Computed values

formula, space group, functional, lowest optical phonon at the zone centre (negative if imaginary) [cm⁻¹], mean electronic relative permittivity, long-wavelength refractive index (mean over directions), birefringence (extraordinary less ordinary index)
AcCl3, P63/m, DFT-r2SCAN, 64.15, 3.202, 1.789, 0.065